Formula & Symmetry & Case & Method & Remark & Result \\
\hline
diamond cubic Si & Fd-3m & Ge on Si's site next to Te on Si's site, charge +1, spin 1/2, about C3v symmetry, nucleus: Si with 3 Si at 2.33 to 2.34 Å and 1 Te at 2.64 Å, 4.39 Å from the atom with the most spin, mean of 3 alike & HSE06 & probably depends on the cell's size; sensitive to the k-mesh; the isotropic part lacks core polarization & isotropic HFCC of ²⁹Si -8.85 MHz; anisotropic ²⁹Si hyperfine constant b (A∥ = a + 2b) -8.79 MHz \\
one HF molecule on suspended graphene containing a single-ring six-atom hole & - & at the equilibrium physisorption geometry & RPBE-D3(0) on r2SCAN+rVV10 geometries & the molecule can also react with the sheet & m_opp,max within the PAW sphere 0.53 μ_B; largest per-atom magnetic moment, absolute size within its PAW sphere 0.53 μ_B \\
reactant complex of the gas-phase reaction MoCp2 + Si(OH)(OSiH3)3 → MoH(OSi(OSiH3)3)Cp2 & - & triplet; second reactant: a molecular model of a lone silanol; surface modeled: silica & ωB97X-D3(BJ) & - & relative entropy at 298 K and 1 bar (vs. separated reactants) -187.8 J/(mol K); Hirshfeld fragment charge (first reactant) 0.10 e; net spin population (α − β) on the first reactant moiety 1.95 \\
the reaction (CH3)3CNH2* → (CH3)3CNH* + H* on Mo(110) precovered with 5.3 I per nm² & - & 1.12 nm² cell & RPBE//rev-vdW-DF2 & the layer rearranges into a higher form than its reference, and a lower one may exist & transition-state energy relative to that on the clean surface, both referenced to the gas phase 1.25 eV \\
amorphous ternary oxide containing indium and zinc in a mole ratio of 2 to 1 & - & O atom (bonded to 3 In and 1 Zn; 1.65 Å from the defect) at interstitial H (charge -1; as a hydroxyl; nearest metals In at 2.4 Å, In at 2.5 Å, Zn at 2.6 Å, In at 2.7 Å and In at 2.8 Å) & r²SCAN & such values missed their lab check; a learned potential made the glass; it may ionize in a larger cell; metals trap two of the electrons, and in HSE06 such forms are almost never as stable as charge +1; includes a lasting rearrangement of the glass & ¹⁷O QCC (C_Q) -2.75 MHz; asymmetry η_Q of the quadrupole coupling tensor 0.50 \\
Ta(CH3)Cl2(ads) → Ta(CH3)Cl(ads) + Cl(ads) on ε-TaN(10-11) (N termination) & - & - & harmonic transition-state theory on rev-vdW-DF2 & this method missed its lab check on barriers & log10(k_1/s⁻¹), forward step, T = 200 °C 9.9; log10(k_1/s⁻¹), forward step, T = 300 °C 10.3; log10(k_1/s⁻¹), forward step, T = 400 °C 10.6; common logarithm of the rate constant of the back reaction in s⁻¹ per site, at 300 °C and unit coverages 5.8 \\
clean GaAs(111)A-(2×2) surface & - & reaction H2O(g) → OH* + H* (dissociative adsorption; OH goes to the Ga atom and H to the As atom) at two bonded surface atoms (bare Ga and bare As), 1.66 nm² supercell & RPBE//r2SCAN+rVV10 & r2SCAN+rVV10 missed its lab check on barriers & E_a from the adsorbed state 1.29 eV; transition-state energy relative to the separated reactants 1.20 eV; reverse barrier 0.93 eV \\
anatase TiO2 with 1 In for Ti and 1 interstitial H in 16 formula units & - & lowest arrangement found, stress-free, space group Pm, the ideal anatase cell's axes a ≤ b & PBEsol & the same calculation in r2SCAN+rVV10 missed its lab check; the cell is polar, so this may be a frozen ferroelectric's response & soft-mode frequency along the a axis 52 cm-1; wavenumber of the soft transverse optical phonon polarised along b 224 cm-1; c-axis soft-mode frequency 297 cm-1; relative contribution of the soft mode to the lattice dielectric constant along a 0.25; soft-mode fraction of the ionic dielectric tensor component ε_ion,bb 0.38; soft-mode fraction of the ionic dielectric constant along c 0.20 \\